DFT results

clean TiN(100) surface, tetrakis(dimethylamido)hafnium adsorbed on a full inhibitor layer of 3-hexyne (bound by hexyne → C6H9* + ½ H2; 2.8 per nm²), 1.78 nm² periodic slab model by r²SCAN+rVV10 (remark: not checked against measurements; its electronic state is in doubt) -> E_ads of the molecule (negative = bound) -0.73 eV
methylated amorphous SiO2 (a model of SiOCH), with 2.8 Si-CH3 and 1.4 OH per nm², Ge2H6 adsorbed, 1.45 nm² cell by optB88-vdW//r²SCAN+rVV10 (remark: not checked against measurements; one patch of a glass that a learned potential made; the slab may have a lower form) -> E_ads of the molecule (negative = bound) -0.61 eV
Ru (0001), bare, tetrakis(dimethylamido)hafnium adsorbed, 1.01 nm² periodic slab model by rev-vdW-DF2//r²SCAN+rVV10 (remark: this method missed its lab check on desorption; crowded by its periodic images) -> E_ads of the molecule (negative = bound) -3.24 eV
Cu (111), bare, acetone adsorbed, 0.88 nm² periodic slab model by rev-vdW-DF2//r²SCAN+rVV10 (remark: this method missed its lab check on desorption) -> E_ads of the molecule (negative = bound) -0.42 eV
W (110), bare, HfCl4 adsorbed on a full inhibitor layer of acetic acid (bound by AcOH → C2H3O2* + ½ H2; 7.4 per nm²), 1.48 nm² periodic slab model by rev-vdW-DF2//r²SCAN+rVV10 (remark: not checked against measurements) -> E_ads of the molecule (negative = bound) -0.80 eV
bare Mo(110), MoCl5 adsorbed on a full inhibitor layer of imidazole (bound by imidazole → C3H3N2* + ½ H2; 5.9 per nm²), less one molecule per cell,, 1.54 nm² cell by r²SCAN+rVV10 (remark: not checked against measurements; the adsorbed precursor is ionized, so this holds only at about one per cell) -> E_ads of the molecule (negative = bound) -4.36 eV
OH-terminated amorphous Al2O3 (7.2 OH nm⁻²), Mo(CO)6 adsorbed on a full inhibitor layer of 2,2,6,6-tetramethyl-3,5-heptanedione (enol) (bound by Hthd + OH* → C11H19O2* + H2O; 1.8 per nm²), less one molecule per cell,, 1.11 nm² periodic slab model by optB88-vdW//r²SCAN+rVV10 (remark: not checked against measurements; one patch of a glass that a learned potential made; the slab has a lower form) -> E_ads of the molecule (negative = bound) -0.89 eV
amorphous Si3N4 with 4.3 NH2 and 4.3 NH per nm², carrying the product of N-H* + Ru(EtCp)(dmpd) → N-Ru(EtCp)* + Hdmpd, H2 adsorbed, 1.16 nm² cell by optB88-vdW//r²SCAN+rVV10 (remark: not checked against measurements; includes a rearrangement of the surface; one patch of a glass that a learned potential made; the precursor's own reaction is doubtful; the reference surface relaxed to a lower form; the slab has a lower form) -> E_ads of the molecule (negative = bound) -0.20 eV
pristine amorphous HfO2, tetrakis(dimethylamido)hafnium adsorbed, 1.19 nm² periodic slab model by HSE06-D3(BJ)//r²SCAN+rVV10 (remark: not checked against measurements; one patch of a glass that a learned potential made; the adsorbed molecule has a nearly broken bond) -> E_ads of the molecule (negative = bound) -4.06 eV